Relaxed structures from a DFT study of vanadium (V, which isn't a vacancy) on Ge's site in GeSi3 (P-4m2)

They can include metastable forms and reference structures, such as a clean host or a free molecule. Learned potentials proposed many of the starting structures, and made any amorphous part.

A periodic cell (Ge11Si36V, atomic moments summing to 1 μB), relaxed in r2SCAN:
48
Lattice="-3.8855 -7.7711 -5.4926 3.8855 -7.7711 5.4926 -7.7711 3.8855 5.4926" pbc="T T T"
V -3.847 -7.755 -5.406
Si -1.938 -9.717 -2.74
Si -5.853 -5.816 -2.73
Si -1.936 -11.666 -1.409
Si -5.831 -7.766 -1.401
Si -1.942 -7.763 -1.409
Si -5.823 -3.878 -1.391
Si -1.943 -3.873 -1.396
Ge -3.874 -11.661 -0.005
Ge -3.882 -7.763 -0.004
Ge -7.782 -3.888 -0.008
Ge -3.878 -3.88 0.015
Si -3.874 -9.713 1.383
Si 0.015 -9.704 1.404
Si -7.782 -5.831 1.39
Si -3.887 -5.828 1.403
Si 0.01 -5.841 1.409
Si -0.02 -2.01 1.446
Si -7.776 -1.943 1.384
Si -3.895 -1.934 1.398
Si -0.01 -13.514 1.459
Si -5.819 -9.714 2.713
Si -1.937 -9.722 2.737
Si -5.838 -5.832 2.737
Si -1.94 -5.832 2.745
Si -5.839 -1.94 2.739
Si -1.972 -1.95 2.769
Si -9.697 -1.925 2.751
Si -5.844 -11.659 4.052
Si -5.828 -7.785 4.058
Si -1.949 -7.782 4.072
Si 1.966 -7.78 4.093
Si -5.831 -3.888 4.076
Si -1.945 -3.897 4.096
Si -5.833 0.009 4.065
Ge -7.761 -7.755 5.469
Ge -3.893 -7.783 5.469
Ge -0.004 -7.777 5.472
Ge -7.77 -3.882 5.487
Ge -3.892 -3.893 5.489
Ge -7.767 -0.013 5.475
Ge -3.898 0.004 5.479
Si -3.885 -5.848 6.868
Si 0 -5.837 6.875
Si -3.883 -1.938 6.871
Si -5.811 -5.84 8.231
Si -1.94 -5.836 8.208
Si -5.812 -1.943 8.235

A periodic cell (Ge11Si36V, charge +1), relaxed in HSE06:
48
Lattice="-3.8855 -7.7711 -5.4926 3.8855 -7.7711 5.4926 -7.7711 3.8855 5.4926" pbc="T T T"
Si -5.767 -5.914 -2.835
Si -5.773 -3.949 -1.479
Si -2 -3.936 -1.48
Si -1.927 -11.666 -1.366
Si -5.832 -7.769 -1.389
Si -1.932 -7.756 -1.392
Ge -3.889 -11.646 0.008
Ge -7.776 -7.759 0.007
Ge -3.878 -7.758 -0.003
Ge 0.005 -7.763 0.015
Ge -7.678 -3.899 0.004
Ge -3.885 -3.899 -0.007
Si 0.007 -13.97 1.159
Si 0.017 -9.75 1.413
Si -3.858 -9.699 1.384
Si -7.761 -5.831 1.405
Si -3.89 -5.828 1.404
Si -0.012 -5.763 1.391
Si -3.897 -1.954 1.389
Si -7.748 -1.942 1.382
Si -0.013 -1.93 1.584
Si -9.751 -2.027 2.634
Si -1.928 -9.729 2.748
Si -5.808 -9.642 2.708
Si -1.947 -5.82 2.746
Si 1.957 -9.704 2.79
Si -9.661 -5.831 2.803
Si -5.828 -5.806 2.76
Si -2.012 -1.959 2.807
Si -5.828 -1.934 2.753
Si -5.739 -11.512 4.124
Si -1.945 -7.774 4.076
Si -5.821 -7.746 4.093
Si 1.851 -7.653 4.123
Si -5.83 -3.869 4.101
Si -1.959 -3.911 4.121
Si -5.82 0.016 4.085
V -7.764 3.275 5.093
Ge -7.813 0.098 5.413
Ge -7.746 -7.904 5.506
Ge -3.879 -7.764 5.493
Ge -3.897 -3.886 5.516
Ge -0.067 -7.739 5.561
Si -3.896 -5.823 6.909
Si -0.021 -5.778 6.945
Si -3.879 -1.935 6.884
Si -5.831 -1.873 8.203
Si -1.989 -5.783 8.301

A periodic cell (Ge11Si36V, net moment 3 μB), relaxed in HSE06:
48
Lattice="-3.8855 -7.7711 -5.4926 3.8855 -7.7711 5.4926 -7.7711 3.8855 5.4926" pbc="T T T"
V -3.855 -7.742 -5.429
Si -5.829 -5.805 -2.748
Si -1.927 -11.679 -1.43
Si -5.799 -7.762 -1.42
Si -1.904 -7.757 -1.437
Si -5.809 -3.861 -1.4
Si -1.915 -3.845 -1.417
Ge -3.862 -11.648 -0.025
Ge -7.745 -7.765 -0.026
Ge -3.842 -7.754 -0.041
Ge -7.765 -3.871 -0.032
Ge -3.853 -3.872 -0.021
Si -3.848 -9.691 1.356
Si 0.024 -9.722 1.363
Si -7.748 -5.818 1.368
Si -3.857 -5.821 1.37
Si 0.024 -5.811 1.362
Si -7.741 -1.924 1.367
Si -3.855 -1.925 1.369
Si 0.028 -13.47 1.488
Si 0.023 -2.025 1.467
Si -5.783 -9.711 2.693
Si -1.915 -9.712 2.714
Si -9.67 -5.837 2.741
Si -5.804 -5.819 2.709
Si -1.915 -5.817 2.714
Si -1.936 -1.953 2.748
Si -9.657 -1.907 2.74
Si -5.798 -1.93 2.709
Si -5.809 -11.642 4.037
Si -5.793 -7.772 4.037
Si 1.984 -7.773 4.037
Si -5.786 0.02 4.042
Si -1.917 -7.766 4.058
Si -5.798 -3.877 4.053
Si -1.934 -3.898 4.089
Ge -7.742 -7.779 5.422
Ge -3.861 -7.764 5.449
Ge 0.042 -7.77 5.431
Ge -7.734 0.027 5.43
Ge -7.737 -3.878 5.458
Ge -3.873 -3.887 5.48
Si 0.027 -5.837 6.847
Si -3.859 -5.838 6.865
Si -3.859 -1.936 6.865
Si -5.811 -5.824 8.184
Si -1.901 -5.81 8.191
Si -5.815 -1.944 8.189

A periodic cell (Ge11Si36V, charge +1, net moment 4 μB), relaxed in DD-RSH-CAM:
48
Lattice="-3.8855 -7.7711 -5.4926 3.8855 -7.7711 5.4926 -7.7711 3.8855 5.4926" pbc="T T T"
Si -1.926 -9.725 -2.709
Si -5.864 -5.825 -2.723
Si -1.917 -5.807 -2.709
Si -1.963 -11.693 -1.405
Si -5.833 -7.776 -1.399
Si -1.937 -7.767 -1.402
Si -5.838 -3.873 -1.396
Si -1.959 -3.846 -1.396
Ge -3.883 -7.757 -0.011
Ge -7.781 -3.884 0.048
Ge -3.89 -3.887 0.012
V -11.533 -3.877 0.062
Si -3.883 -9.707 1.379
Si -0.014 -9.728 1.397
Si -7.777 -5.85 1.416
Si -3.892 -5.83 1.405
Si -0.014 -5.819 1.396
Si -7.775 -1.914 1.409
Si -3.889 -1.932 1.387
Si 0.003 -13.478 1.533
Si 0.002 -2.061 1.524
Si -5.848 -9.675 2.694
Si -1.958 -9.72 2.737
Si 1.916 -9.711 2.723
Si -5.831 -5.827 2.745
Si -1.95 -5.825 2.739
Si 1.911 -5.835 2.725
Si -5.826 -1.942 2.732
Si -1.977 -1.954 2.766
Si -5.66 -11.659 3.926
Si -5.828 -7.771 4.075
Si -1.936 -7.774 4.075
Si 2.002 -7.771 4.062
Si -5.831 -3.882 4.072
Si -1.969 -3.903 4.099
Si -5.824 -0.004 4.07
Ge 0.036 -7.784 5.441
Ge -7.782 -7.796 5.452
Ge -3.882 -7.773 5.468
Ge -7.766 -3.883 5.484
Ge -3.906 -3.894 5.498
Ge -0.019 -3.883 5.487
Ge -7.773 0.024 5.451
Ge -3.894 -0.001 5.488
Si -3.918 -5.843 6.881
Si 0.011 -5.841 6.86
Si -3.922 -1.945 6.881
Si -1.953 -5.869 8.181

A periodic cell (Ge11Si36V, net moment 1 μB), relaxed in DD-RSH-CAM:
48
Lattice="-3.8855 -7.7711 -5.4926 3.8855 -7.7711 5.4926 -7.7711 3.8855 5.4926" pbc="T T T"
Si -5.828 -5.796 -2.729
Si -1.905 -11.672 -1.423
Si -5.802 -7.76 -1.427
Si -1.902 -7.752 -1.436
Si -5.845 -3.861 -1.398
Si -1.926 -3.847 -1.401
Ge -3.85 -11.654 -0.024
Ge -7.752 -7.758 -0.034
Ge -3.845 -7.747 -0.037
V -11.591 -3.861 0.048
Ge -7.815 -3.867 -0.008
Ge -3.878 -3.869 -0.005
Si -3.839 -9.693 1.348
Si 0.023 -9.723 1.367
Si -7.762 -5.824 1.377
Si -3.86 -5.821 1.382
Si 0.024 -5.806 1.365
Si -7.76 -1.918 1.378
Si -3.854 -1.924 1.384
Si 0.027 -13.508 1.495
Si 0.022 -1.994 1.483
Si -5.785 -9.685 2.665
Si -1.915 -9.716 2.717
Si -5.811 -5.818 2.713
Si -1.911 -5.815 2.72
Si -5.809 -1.931 2.71
Si -9.67 -5.838 2.763
Si -1.942 -1.958 2.767
Si -9.663 -1.896 2.764
Si -5.809 -11.648 3.947
Si -5.787 -7.773 4.033
Si -1.884 -7.769 4.041
Si 2.008 -7.769 3.982
Si -5.809 -3.876 4.049
Si -5.8 0.016 4.038
Si -1.931 -3.898 4.091
Ge -7.726 -7.792 5.447
Ge -3.839 -7.772 5.438
Ge 0.083 -7.774 5.444
Ge -7.743 -3.877 5.471
Ge -3.879 -3.892 5.477
Ge -7.738 0.043 5.452
Si 0.047 -5.837 6.849
Si -3.863 -1.93 6.849
Si -3.866 -5.847 6.853
Si -5.808 -5.849 8.184
Si -1.903 -5.844 8.16
Si -5.806 -1.917 8.183

A periodic cell (Ge11Si36V, charge -1, net moment 2 μB), relaxed in DD-RSH-CAM:
48
Lattice="-3.8855 -7.7711 -5.4926 3.8855 -7.7711 5.4926 -7.7711 3.8855 5.4926" pbc="T T T"
V -3.88 -7.762 -5.459
Si -1.935 -9.74 -2.717
Si -5.841 -5.802 -2.718
Si -1.928 -5.783 -2.714
Si -1.936 -11.685 -1.407
Si -5.824 -7.768 -1.411
Si -1.929 -7.761 -1.429
Si -5.841 -3.873 -1.378
Si -1.925 -3.853 -1.387
Ge -7.767 -7.772 0
Ge -3.866 -7.757 -0.017
Ge -0.006 -7.773 -0.001
Ge -7.797 -3.872 -0.005
Ge -3.877 -3.877 0.008
Si -3.868 -9.698 1.377
Si -0.007 -9.738 1.367
Si -7.785 -5.822 1.398
Si -3.883 -5.827 1.404
Si -0.005 -5.813 1.368
Si -7.783 -1.936 1.404
Si -3.877 -1.934 1.402
Si 0.006 -13.558 1.489
Si 0 -1.974 1.481
Si -5.804 -9.709 2.71
Si -1.936 -9.722 2.74
Si 1.914 -9.729 2.717
Si -5.837 -5.834 2.74
Si -1.935 -5.829 2.742
Si 1.917 -5.829 2.718
Si -5.829 -1.935 2.737
Si -1.953 -1.969 2.781
Si -5.816 -11.656 4.017
Si 1.94 -7.783 4.019
Si -5.832 -7.784 4.07
Si -1.943 -7.779 4.076
Si -5.835 -3.886 4.073
Si -1.969 -3.905 4.109
Si -5.819 0.011 4.069
Ge -7.773 -7.811 5.487
Ge -3.889 -7.775 5.479
Ge 0.02 -7.784 5.452
Ge -3.908 -3.904 5.511
Ge 0.001 -3.891 5.491
Ge -7.757 0.038 5.493
Si -3.894 -5.85 6.9
Si 0.016 -5.853 6.87
Si -3.891 -1.945 6.894
Si -1.917 -5.834 8.203

A periodic cell (Ge11Si36V, charge -2, net moment 3 μB), relaxed in DD-RSH-CAM with forces of up to 0.16 eV/Å left:
48
Lattice="-3.8855 -7.7711 -5.4926 3.8855 -7.7711 5.4926 -7.7711 3.8855 5.4926" pbc="T T T"
Si -1.975 -9.747 -2.718
Si -5.864 -5.786 -2.695
Si -1.966 -5.758 -2.703
Si -1.933 -11.689 -1.404
Si -5.829 -7.768 -1.414
Si -1.922 -7.752 -1.441
Si -5.858 -3.86 -1.357
Si -1.918 -3.844 -1.365
Ge -0.019 -11.725 0.036
Ge -0.016 -7.777 0.01
Ge -3.859 -7.746 -0.035
Ge -7.805 -3.861 0.012
Ge -3.882 -3.873 0.019
V -11.446 -3.844 -0.013
Ge 0.01 -3.826 0.046
Si -3.868 -9.686 1.354
Si 0.002 -9.748 1.375
Si -7.812 -5.826 1.403
Si -3.896 -5.83 1.406
Si 0.001 -5.812 1.375
Si -7.822 -1.921 1.412
Si -3.888 -1.927 1.407
Si -0.041 -13.6 1.524
Si -0.033 -1.911 1.469
Si -5.797 -9.689 2.671
Si -1.945 -9.721 2.737
Si 1.917 -9.712 2.741
Si 1.912 -5.864 2.749
Si -5.857 -5.837 2.746
Si -1.943 -5.83 2.743
Si -5.852 -1.928 2.737
Si -1.956 -1.974 2.781
Si -5.69 -11.666 3.877
Si -5.861 -7.792 4.078
Si -1.93 -7.78 4.075
Si 2.025 -7.8 4.079
Si -5.846 -3.883 4.078
Si -1.979 -3.905 4.11
Si -5.841 0.015 4.08
Ge 0.057 -7.805 5.42
Ge -3.895 -7.777 5.461
Ge -3.913 -3.914 5.513
Ge -0.004 -3.901 5.492
Ge -3.89 -0.003 5.488
Si 0.027 -5.882 6.846
Si -3.912 -5.863 6.896
Si -3.91 -1.946 6.892
Si -1.905 -5.865 8.157

A periodic cell (Ge11Si36V, charge +1), relaxed in DD-RSH-CAM:
48
Lattice="-3.8855 -7.7711 -5.4926 3.8855 -7.7711 5.4926 -7.7711 3.8855 5.4926" pbc="T T T"
Si -5.77 -5.917 -2.839
Si -5.77 -3.952 -1.487
Si -2.001 -3.936 -1.489
Si -1.929 -11.668 -1.374
Si -5.834 -7.768 -1.393
Si -1.932 -7.756 -1.397
Ge -3.888 -11.647 0.01
Ge -7.779 -7.76 0.008
Ge -3.878 -7.757 -0.003
Ge 0.005 -7.766 0.016
Ge -7.675 -3.9 0.002
Ge -3.883 -3.899 -0.008
Si 0.005 -13.972 1.163
Si 0.02 -9.756 1.418
Si -3.858 -9.698 1.389
Si -7.761 -5.83 1.41
Si -3.891 -5.828 1.41
Si -0.012 -5.762 1.392
Si -3.896 -1.953 1.393
Si -7.746 -1.942 1.385
Si -0.012 -1.926 1.588
Si -9.751 -2.029 2.629
Si -1.927 -9.731 2.747
Si -5.809 -9.642 2.709
Si -1.946 -5.821 2.744
Si 1.956 -9.7 2.793
Si -9.66 -5.831 2.804
Si -5.829 -5.805 2.761
Si -2.011 -1.958 2.806
Si -5.826 -1.934 2.753
Si -5.744 -11.51 4.126
Si -1.945 -7.775 4.07
Si -5.82 -7.746 4.087
Si 1.859 -7.654 4.125
Si -5.83 -3.868 4.096
Si -1.958 -3.913 4.116
Si -5.821 0.018 4.079
V -7.762 3.284 5.103
Ge -7.815 0.104 5.412
Ge -7.747 -7.908 5.502
Ge -3.878 -7.762 5.493
Ge -3.897 -3.886 5.516
Ge -0.066 -7.739 5.559
Si -3.897 -5.824 6.917
Si -3.881 -1.936 6.89
Si -0.027 -5.78 6.951
Si -5.833 -1.877 8.202
Si -1.991 -5.777 8.306

A periodic cell (Ge11Si36V, charge +1, net moment 2 μB), relaxed in DD-RSH-CAM with forces of up to 0.17 eV/Å left:
48
Lattice="-3.8855 -7.7711 -5.4926 3.8855 -7.7711 5.4926 -7.7711 3.8855 5.4926" pbc="T T T"
V -3.868 -7.805 -5.331
Si -5.859 -5.819 -2.722
Si -1.943 -11.696 -1.395
Si -5.822 -7.78 -1.403
Si -1.935 -7.769 -1.416
Si -5.874 -3.877 -1.378
Si -1.965 -3.873 -1.394
Ge -3.871 -7.771 -0.021
Ge -7.848 -3.891 0.002
Ge -3.906 -3.893 0.001
Si -3.874 -9.712 1.375
Si 0.002 -9.733 1.401
Si -7.784 -5.848 1.389
Si -3.887 -5.84 1.394
Si 0.001 -5.841 1.399
Si -3.884 -1.951 1.394
Si -7.78 -1.935 1.388
Si -0.01 -13.46 1.516
Si -0.008 -2.149 1.547
Si -5.82 -9.714 2.689
Si -1.945 -9.736 2.729
Si -5.835 -5.838 2.72
Si -1.942 -5.835 2.73
Si -5.833 -1.952 2.717
Si -9.688 -5.855 2.774
Si -1.978 -1.977 2.778
Si -9.69 -1.925 2.757
Si -5.881 -11.657 4.011
Si -5.803 -7.789 4.044
Si 1.997 -7.787 4.025
Si -5.814 -0.005 4.043
Si -1.906 -7.79 4.062
Si -5.825 -3.897 4.061
Si -1.956 -3.928 4.114
Ge -7.746 -7.79 5.433
Ge -3.861 -7.79 5.447
Ge -7.763 -0.008 5.423
Ge 0.058 -7.789 5.461
Ge -7.759 -3.898 5.47
Ge -3.903 -3.912 5.49
Ge 0.001 -3.897 5.487
Ge -3.893 -0.01 5.47
Si -3.881 -5.869 6.87
Si 0.013 -5.852 6.871
Si -3.888 -1.953 6.866
Si -5.817 -5.86 8.198
Si -1.931 -5.844 8.188
Si -5.822 -1.939 8.202

A periodic cell (Ge11Si36V, net moment 3 μB), relaxed in DD-RSH-CAM:
48
Lattice="-3.8855 -7.7711 -5.4926 3.8855 -7.7711 5.4926 -7.7711 3.8855 5.4926" pbc="T T T"
V -3.854 -7.743 -5.42
Si -5.832 -5.801 -2.742
Si -1.927 -11.683 -1.435
Si -5.799 -7.762 -1.424
Si -1.901 -7.756 -1.443
Si -5.807 -3.858 -1.401
Si -1.913 -3.84 -1.421
Ge -3.861 -11.65 -0.025
Ge -7.746 -7.764 -0.026
Ge -3.84 -7.752 -0.044
Ge -7.765 -3.87 -0.034
Ge -3.85 -3.871 -0.02
Si -3.846 -9.689 1.357
Si 0.021 -9.725 1.364
Si -7.749 -5.817 1.372
Si -3.857 -5.821 1.375
Si 0.021 -5.809 1.363
Si -7.742 -1.924 1.372
Si -3.855 -1.922 1.373
Si 0.027 -13.464 1.504
Si 0.023 -2.033 1.485
Si -5.78 -9.711 2.689
Si -1.915 -9.712 2.713
Si -9.667 -5.839 2.746
Si -5.805 -5.819 2.709
Si -1.915 -5.817 2.714
Si -9.654 -1.903 2.744
Si -5.799 -1.929 2.708
Si -1.94 -1.956 2.754
Si -5.806 -11.642 4.025
Si -5.794 -7.774 4.031
Si 1.982 -7.774 4.025
Si -5.797 -3.876 4.048
Si -5.785 0.021 4.035
Si -1.919 -7.767 4.053
Si -1.935 -3.901 4.088
Ge -7.743 -7.783 5.421
Ge -3.863 -7.765 5.448
Ge 0.043 -7.772 5.424
Ge -7.731 0.03 5.43
Ge -7.736 -3.878 5.458
Ge -3.874 -3.888 5.483
Si 0.03 -5.842 6.848
Si -3.859 -5.84 6.871
Si -3.86 -1.935 6.872
Si -5.814 -5.825 8.18
Si -1.897 -5.81 8.187
Si -5.819 -1.945 8.185
